First-principles data

Li3RaAs2 [C2/m] by r2SCAN meta-GGA -> density of states effective mass for electrons 1.7 m_e, effective density of states in the conduction band at room temperature 5.4e+19 per cm³, CB1–CB2 separation 1.39 eV, m_h* 0.73 m_e, DOS effective mass m*_DOS (holes) 1.6 m_e, 300 K effective density of valence-band states N_V 5e+19 per cm³
C22H18Br4O4 [C2/m] by r2SCAN+rVV10 -> density of states effective mass for electrons 4.1 m_e, effective density of states in the conduction band at room temperature 2.1e+20 per cm³, CB1–CB2 separation 2.23 eV, m_h* 1.1 m_e, DOS effective mass m*_DOS (holes) 5.1 m_e, 300 K effective density of valence-band states N_V 2.9e+20 per cm³
Tl2U3TiO12 [R-3m] by r2SCAN meta-GGA -> density of states effective mass for electrons 6.9 m_e, effective density of states in the conduction band at room temperature 4.6e+20 per cm³, CB1–CB2 separation 0.06 eV, m_h* 2.9 m_e, DOS effective mass m*_DOS (holes) 8.3 m_e, 300 K effective density of valence-band states N_V 6e+20 per cm³
BaNd2BeO5 [P2_1/c] by r2SCAN meta-GGA -> density of states effective mass for electrons 1.3 m_e, effective density of states in the conduction band at room temperature 3.6e+19 per cm³, CB1–CB2 separation 0.21 eV, m_h* 2.4 m_e, DOS effective mass m*_DOS (holes) 2.5 m_e, 300 K effective density of valence-band states N_V 9.7e+19 per cm³
Na2BeB2O5 [C2/c] by r2SCAN meta-GGA -> density of states effective mass for electrons 0.56 m_e, effective density of states in the conduction band at room temperature 1.1e+19 per cm³, CB1–CB2 separation 1.65 eV, m_h* 8.3 m_e, DOS effective mass m*_DOS (holes) 14 m_e, 300 K effective density of valence-band states N_V 1.3e+21 per cm³
SrCo2(PO4)2·2H2O [C2/m] by r2SCAN+U -> density of states effective mass for electrons 34 m_e, effective density of states in the conduction band at room temperature 4.9e+21 per cm³, splitting between the lowest CB and the next like-spin CB 0.00 eV, m_h* 4.7 m_e, DOS effective mass m*_DOS (holes) 6.1 m_e, 300 K effective density of valence-band states N_V 3.8e+20 per cm³
Fr2Tl3F5 [C2/m] by r2SCAN meta-GGA -> density of states effective mass for electrons 1.2 m_e, effective density of states in the conduction band at room temperature 3.4e+19 per cm³, CB1–CB2 separation 0.42 eV, m_h* 2.3 m_e, DOS effective mass m*_DOS (holes) 4.7 m_e, 300 K effective density of valence-band states N_V 2.5e+20 per cm³
Na3ErBi2Se6 [C2/m] by r2SCAN+rVV10 -> density of states effective mass for electrons 1.2 m_e, effective density of states in the conduction band at room temperature 3.2e+19 per cm³, CB1–CB2 separation 0.72 eV, m_h* 0.55 m_e, DOS effective mass m*_DOS (holes) 0.97 m_e, 300 K effective density of valence-band states N_V 2.4e+19 per cm³
rhombohedral cerium oxyfluoride by r2SCAN+U -> density of states effective mass for electrons 5.1 m_e, effective density of states in the conduction band at room temperature 2.9e+20 per cm³, splitting between the lowest CB and the next like-spin CB 0.18 eV, absolute energy difference between the majority- and minority-spin conduction band edges 0.36 eV, m_h* 22 m_e, DOS effective mass m*_DOS (holes) 9.8 m_e
Na6SeO6 [R-3] by r2SCAN meta-GGA -> density of states effective mass for electrons 0.42 m_e, effective density of states in the conduction band at room temperature 6.8e+18 per cm³, CB1–CB2 separation 2.88 eV, m_h* 19 m_e, DOS effective mass m*_DOS (holes) 30 m_e, 300 K effective density of valence-band states N_V 4e+21 per cm³
InZrTaO6 [P-31c] by r2SCAN meta-GGA -> density of states effective mass for electrons 1.3 m_e, effective density of states in the conduction band at room temperature 3.7e+19 per cm³, CB1–CB2 separation 0.68 eV, m_h* 2.5 m_e, DOS effective mass m*_DOS (holes) 6.1 m_e, 300 K effective density of valence-band states N_V 3.8e+20 per cm³
K3LiCr2Cl9 [P-3m1] by r2SCAN+U -> density of states effective mass for electrons 0.83 m_e, effective density of states in the conduction band at room temperature 1.9e+19 per cm³, splitting between the lowest CB and the next like-spin CB 0.15 eV, absolute energy difference between the majority- and minority-spin conduction band edges 2.20 eV, m_h* 2.7 m_e, DOS effective mass m*_DOS (holes) 3.2 m_e